{"formula": "amorphous indium gallium zinc oxide with an atomic ratio of In:Ga:Zn = 3:1:2", "case": "In atom (bonded to 4 O; to 6 O without the defect; 2.50 Å from the defect) at interstitial H (charge +1; as a hydroxyl; nearest metals In at 2.5 Å, Zn at 2.5 Å, Zn at 2.5 Å, Ga at 2.7 Å and Ga at 3.0 Å)", "xc": "r2SCAN meta-GGA", "remark": "not checked against measurements; a learned potential made the glass; without the cell's charged background, about 0.2 eV higher per unit of positive charge; with the core hole its sign may differ", "In 1s binding energy shift without final-state effects, relative to the In average in the defect-free film [eV]": 0.06, "defect-induced initial-state shift in the In 1s binding energy of the same atom [eV]": 0.36}
{"formula": "amorphous indium gallium zinc oxide with an atomic ratio of In:Ga:Zn = 1:1:2", "case": "In atom (bonded to 5 O; to 6 O without the defect; 3.81 Å from the defect) at interstitial H (charge -1; as H on metal; nearest metals Zn at 1.7 Å, In at 1.9 Å, Zn at 2.7 Å, Ga at 2.9 Å and Zn at 3.4 Å)", "xc": "r2SCAN meta-GGA", "remark": "not checked against measurements; a learned potential made the glass; usually not the lowest form at this charge; includes a lasting rearrangement of the glass; without the cell's charged background, about 0.2 eV higher per unit of positive charge; with the core hole its sign may differ", "In 1s binding energy shift without final-state effects, relative to the In average in the defect-free film [eV]": 0.03, "defect-induced initial-state shift in the In 1s binding energy of the same atom [eV]": 0.06}
{"formula": "amorphous InGaZnO4 (cooled at 270 K/ps)", "case": "In atom (bonded to 6 O; 3.21 Å from the defect) at an O vacancy holding two H (charge +2; as one H on metal and a hydroxyl; the missing O was bonded to 1 In, 1 Ga and 2 Zn; nearest metals Ga at 1.8 Å, In at 2.1 Å, Zn at 2.4 Å, Zn at 2.5 Å and In at 3.5 Å)", "xc": "r2SCAN meta-GGA", "remark": "not checked against measurements; a learned potential made the glass; without the cell's charged background, about 0.2 eV higher per unit of positive charge; with the core hole its sign may differ", "In 1s binding energy shift without final-state effects, relative to the In average in the defect-free film [eV]": -0.02, "defect-induced initial-state shift in the In 1s binding energy of the same atom [eV]": 0.06}
{"formula": "amorphous indium gallium zinc oxide with an atomic ratio of In:Ga:Zn = 1:3:6", "case": "In atom (bonded to 5 O; 2.72 Å from the defect) at interstitial H (charge -1; as H on metal; nearest metals Zn at 1.6 Å, Zn at 1.6 Å, In at 2.7 Å, Zn at 3.1 Å and Zn at 3.2 Å)", "xc": "r2SCAN meta-GGA", "remark": "not checked against measurements; a learned potential made the glass; usually not the lowest form at this charge; includes a lasting rearrangement of the glass; without the cell's charged background, about 0.2 eV higher per unit of positive charge; with the core hole its sign may differ", "In 1s binding energy shift without final-state effects, relative to the In average in the defect-free film [eV]": 0.23, "defect-induced initial-state shift in the In 1s binding energy of the same atom [eV]": 0.11}
{"formula": "amorphous indium gallium zinc oxide with an atomic ratio of In:Ga:Zn = 2:1:1", "case": "In atom (bonded to 6 O; 3.13 Å from the defect) at interstitial H (charge -1; as a hydroxyl; nearest metals In at 2.8 Å, In at 2.8 Å, In at 2.9 Å, In at 3.0 Å and In at 3.1 Å)", "xc": "r2SCAN meta-GGA", "remark": "not checked against measurements; a learned potential made the glass; it may ionize in a larger cell; metals trap two of the electrons, and in HSE06 such forms are almost never as stable as charge +1; includes a lasting rearrangement of the glass; without the cell's charged background, about 0.2 eV higher per unit of positive charge; with the core hole its sign may differ", "In 1s binding energy shift without final-state effects, relative to the In average in the defect-free film [eV]": -0.05, "defect-induced initial-state shift in the In 1s binding energy of the same atom [eV]": 0.04}
{"formula": "amorphous indium gallium zinc oxide with an atomic ratio of In:Ga:Zn = 4:1:1", "case": "In atom (bonded to 6 O; 3.64 Å from the defect) at an O vacancy holding one H (charge +1; as H on metal; the missing O was bonded to 3 In and 1 Zn; nearest metals Zn at 1.9 Å, In at 2.1 Å, In at 2.2 Å, In at 2.4 Å and In at 3.6 Å)", "xc": "r2SCAN meta-GGA", "remark": "not checked against measurements; a learned potential made the glass; without the cell's charged background, about 0.2 eV higher per unit of positive charge; with the core hole its sign may differ", "In 1s binding energy shift without final-state effects, relative to the In average in the defect-free film [eV]": -0.10, "defect-induced initial-state shift in the In 1s binding energy of the same atom [eV]": 0.04}
{"formula": "amorphous indium gallium zinc oxide with an atomic ratio of In:Ga:Zn = 2:2:1", "case": "In atom (bonded to 4 O; 3.78 Å from the defect) at interstitial H (charge -1; as H on metal; nearest metals In at 1.7 Å, In at 3.1 Å, In at 3.2 Å, Ga at 3.4 Å and Ga at 3.5 Å)", "xc": "r2SCAN meta-GGA", "remark": "not checked against measurements; a learned potential made the glass; usually not the lowest form at this charge; includes a lasting rearrangement of the glass; without the cell's charged background, about 0.2 eV higher per unit of positive charge; with the core hole its sign may differ", "In 1s binding energy shift without final-state effects, relative to the In average in the defect-free film [eV]": -0.12, "defect-induced initial-state shift in the In 1s binding energy of the same atom [eV]": -0.01}
{"formula": "amorphous indium gallium zinc oxide with an atomic ratio of In:Ga:Zn = 4:2:3", "case": "In atom (bonded to 5 O; to 6 O without the defect; 2.52 Å from the defect) at an O vacancy (charge +2; the missing O was bonded to 1 In, 1 Ga and 1 Zn; nearest metals Zn at 2.0 Å, Ga at 2.5 Å, In at 2.5 Å, Zn at 3.2 Å and Ga at 3.6 Å)", "xc": "r2SCAN meta-GGA", "remark": "not checked against measurements; a learned potential made the glass; without the cell's charged background, about 0.2 eV higher per unit of positive charge; with the core hole its sign may differ", "In 1s binding energy shift without final-state effects, relative to the In average in the defect-free film [eV]": 0.10, "defect-induced initial-state shift in the In 1s binding energy of the same atom [eV]": 0.26}
{"formula": "amorphous In-Ga oxide (In:Ga = 3:1)", "case": "In atom (bonded to 5 O; 3.85 Å from the defect) at an O vacancy (charge +2; the missing O was bonded to 2 In and 1 Ga; nearest metals In at 2.1 Å, Ga at 2.4 Å, In at 2.8 Å, In at 3.1 Å and In at 3.5 Å)", "xc": "r2SCAN meta-GGA", "remark": "not checked against measurements; a learned potential made the glass; includes a lasting rearrangement of the glass; without the cell's charged background, about 0.2 eV higher per unit of positive charge; with the core hole its sign may differ", "In 1s binding energy shift without final-state effects, relative to the In average in the defect-free film [eV]": 0.41, "defect-induced initial-state shift in the In 1s binding energy of the same atom [eV]": 0.24}
{"formula": "amorphous In-Zn oxide (In:Zn = 1:3)", "case": "In atom (bonded to 6 O; 3.74 Å from the defect) at interstitial H (charge -1; as H on metal; nearest metals Zn at 1.6 Å, Zn at 1.7 Å, In at 2.7 Å, Zn at 2.7 Å and In at 2.8 Å)", "xc": "r2SCAN meta-GGA", "remark": "not checked against measurements; a learned potential made the glass; usually not the lowest form at this charge; without the cell's charged background, about 0.2 eV higher per unit of positive charge; with the core hole its sign may differ", "In 1s binding energy shift without final-state effects, relative to the In average in the defect-free film [eV]": 0.01, "defect-induced initial-state shift in the In 1s binding energy of the same atom [eV]": -0.01}
{"formula": "amorphous oxide of In and Ga in the atomic ratio 1:1", "case": "In atom (bonded to 4 O; 3.87 Å from the defect) at an O vacancy holding one H (charge +1; as H on metal; the missing O was bonded to 2 In and 1 Ga; nearest metals In at 1.8 Å, In at 2.0 Å, Ga at 2.8 Å, In at 3.6 Å and Ga at 3.7 Å)", "xc": "r2SCAN meta-GGA", "remark": "not checked against measurements; a learned potential made the glass; includes a lasting rearrangement of the glass; without the cell's charged background, about 0.2 eV higher per unit of positive charge; with the core hole its sign may differ", "In 1s binding energy shift without final-state effects, relative to the In average in the defect-free film [eV]": 0.05, "defect-induced initial-state shift in the In 1s binding energy of the same atom [eV]": 0.06}
{"formula": "amorphous indium gallium zinc oxide with an atomic ratio of In:Ga:Zn = 1:3:2", "case": "In atom (bonded to 5 O; 3.26 Å from the defect) at interstitial H (charge -1; as H on metal; nearest metals In at 1.7 Å, Zn at 1.9 Å, Ga at 2.3 Å, Ga at 2.9 Å and In at 3.3 Å)", "xc": "r2SCAN meta-GGA", "remark": "not checked against measurements; a learned potential made the glass; usually not the lowest form at this charge; without the cell's charged background, about 0.2 eV higher per unit of positive charge; with the core hole its sign may differ", "In 1s binding energy shift without final-state effects, relative to the In average in the defect-free film [eV]": 0.11, "defect-induced initial-state shift in the In 1s binding energy of the same atom [eV]": -0.04}
{"formula": "amorphous indium gallium zinc oxide with an atomic ratio of In:Ga:Zn = 10:1:1", "case": "In atom (bonded to 5 O; to 6 O without the defect; 3.32 Å from the defect) at interstitial H (charge -1; as a hydroxyl; nearest metals In at 2.5 Å, In at 2.8 Å, In at 2.8 Å, Ga at 2.8 Å and Zn at 2.9 Å)", "xc": "r2SCAN meta-GGA", "remark": "not checked against measurements; a learned potential made the glass; it may ionize in a larger cell; metals trap two of the electrons, and in HSE06 such forms are almost never as stable as charge +1; includes a lasting rearrangement of the glass; without the cell's charged background, about 0.2 eV higher per unit of positive charge; with the core hole its sign may differ", "In 1s binding energy shift without final-state effects, relative to the In average in the defect-free film [eV]": -0.12, "defect-induced initial-state shift in the In 1s binding energy of the same atom [eV]": 0.36}
{"formula": "amorphous indium gallium zinc oxide with an atomic ratio of In:Ga:Zn = 5:1:6", "case": "In atom (bonded to 5 O; to 6 O without the defect; 2.27 Å from the defect) at an O vacancy holding one H (charge +1; as H on metal; the missing O was bonded to 4 In; nearest metals In at 1.9 Å, In at 2.3 Å, In at 2.3 Å, In at 2.4 Å and In at 3.8 Å)", "xc": "r2SCAN meta-GGA", "remark": "not checked against measurements; a learned potential made the glass; without the cell's charged background, about 0.2 eV higher per unit of positive charge; with the core hole its sign may differ", "In 1s binding energy shift without final-state effects, relative to the In average in the defect-free film [eV]": 0.37, "defect-induced initial-state shift in the In 1s binding energy of the same atom [eV]": 0.21}
{"formula": "amorphous indium gallium zinc oxide with an atomic ratio of In:Ga:Zn = 2:1:2", "case": "In atom (bonded to 5 O; 3.73 Å from the defect) at an O vacancy holding two H (charge +2; as one H on metal and a hydroxyl; the missing O was bonded to 2 In and 2 Zn; nearest metals In at 2.2 Å, In at 2.6 Å, Zn at 2.7 Å, Zn at 3.0 Å and In at 3.8 Å)", "xc": "r2SCAN meta-GGA", "remark": "not checked against measurements; a learned potential made the glass; the structure isn't a minimum in HSE06; without the cell's charged background, about 0.2 eV higher per unit of positive charge; with the core hole its sign may differ", "In 1s binding energy shift without final-state effects, relative to the In average in the defect-free film [eV]": 0.10, "defect-induced initial-state shift in the In 1s binding energy of the same atom [eV]": -0.14}
{"formula": "amorphous indium gallium zinc oxide with an atomic ratio of In:Ga:Zn = 3:1:1", "case": "In atom (bonded to 6 O; 2.60 Å from the defect) at interstitial H (charge +1; as a hydroxyl; nearest metals In at 2.6 Å, Zn at 2.7 Å, In at 2.7 Å, Ga at 2.7 Å and In at 2.8 Å)", "xc": "r2SCAN meta-GGA", "remark": "not checked against measurements; a learned potential made the glass; without the cell's charged background, about 0.2 eV higher per unit of positive charge; with the core hole its sign may differ", "In 1s binding energy shift without final-state effects, relative to the In average in the defect-free film [eV]": 0.15, "defect-induced initial-state shift in the In 1s binding energy of the same atom [eV]": 0.23}
{"formula": "amorphous oxide of In and Zn in the atomic ratio 1:1", "case": "In atom (bonded to 5 O; to 6 O without the defect; 2.46 Å from the defect) at an O vacancy (charge +2; the missing O was bonded to 4 In; nearest metals In at 2.3 Å, In at 2.3 Å, In at 2.3 Å, In at 2.5 Å and In at 3.3 Å)", "xc": "r2SCAN meta-GGA", "remark": "not checked against measurements; a learned potential made the glass; the structure isn't a minimum in HSE06; includes a lasting rearrangement of the glass; without the cell's charged background, about 0.2 eV higher per unit of positive charge; with the core hole its sign may differ", "In 1s binding energy shift without final-state effects, relative to the In average in the defect-free film [eV]": -0.06, "defect-induced initial-state shift in the In 1s binding energy of the same atom [eV]": 0.21}
{"formula": "amorphous indium gallium zinc oxide with an atomic ratio of In:Ga:Zn = 5:1:3", "case": "In atom (bonded to 6 O; 4.00 Å from the defect) at an O vacancy (charge +2; the missing O was bonded to 3 In and 1 Ga; nearest metals In at 2.3 Å, In at 2.3 Å, Ga at 2.5 Å, In at 2.6 Å and In at 3.4 Å)", "xc": "r2SCAN meta-GGA", "remark": "not checked against measurements; a learned potential made the glass; without the cell's charged background, about 0.2 eV higher per unit of positive charge; with the core hole its sign may differ", "In 1s binding energy shift without final-state effects, relative to the In average in the defect-free film [eV]": 0.15, "defect-induced initial-state shift in the In 1s binding energy of the same atom [eV]": 0.25}
{"formula": "amorphous oxide of In and Ga in the atomic ratio 2:1", "case": "In atom (bonded to 6 O; 3.56 Å from the defect) at interstitial H (charge -1; as H on metal; nearest metals In at 1.8 Å, In at 2.2 Å, In at 2.5 Å, In at 3.0 Å and In at 3.2 Å)", "xc": "r2SCAN meta-GGA", "remark": "not checked against measurements; a learned potential made the glass; usually not the lowest form at this charge; includes a lasting rearrangement of the glass; without the cell's charged background, about 0.2 eV higher per unit of positive charge; with the core hole its sign may differ", "In 1s binding energy shift without final-state effects, relative to the In average in the defect-free film [eV]": 0.35, "defect-induced initial-state shift in the In 1s binding energy of the same atom [eV]": -0.03}
{"formula": "amorphous oxide of In and Zn in the atomic ratio 5:1", "case": "In atom (bonded to 6 O; 2.71 Å from the defect) at interstitial H (charge -1; as a hydroxyl; nearest metals In at 2.5 Å, In at 2.6 Å, In at 2.6 Å, In at 2.7 Å and In at 3.0 Å)", "xc": "r2SCAN meta-GGA", "remark": "not checked against measurements; a learned potential made the glass; it may ionize in a larger cell; metals trap two of the electrons, and in HSE06 such forms are almost never as stable as charge +1; includes a lasting rearrangement of the glass; without the cell's charged background, about 0.2 eV higher per unit of positive charge; with the core hole its sign may differ", "In 1s binding energy shift without final-state effects, relative to the In average in the defect-free film [eV]": -0.31, "defect-induced initial-state shift in the In 1s binding energy of the same atom [eV]": 0.10}
{"formula": "amorphous indium gallium zinc oxide with an atomic ratio of In:Ga:Zn = 1:4:1", "case": "In atom (with a share of the trapped electrons; neighbours O at 2.03, 2.21, 2.52 and 2.55 Å; nearest metal Ga at 2.59 Å; 2.82 Å from the defect) at an O vacancy holding one H (charge -1; as H on metal; the missing O was bonded to 3 Ga; nearest metals Ga at 1.8 Å, Ga at 2.0 Å, Ga at 2.3 Å, In at 2.8 Å and Ga at 2.9 Å)", "xc": "r2SCAN meta-GGA", "remark": "not checked against measurements; a learned potential made the glass; metals trap two of the electrons, and in HSE06 such forms are almost never as stable as charge +1; includes a lasting rearrangement of the glass; without the cell's charged background, about 0.2 eV higher per unit of positive charge; with the core hole its sign may differ", "In 1s binding energy shift without final-state effects, relative to the In average in the defect-free film [eV]": 0.62, "defect-induced initial-state shift in the In 1s binding energy of the same atom [eV]": 0.40}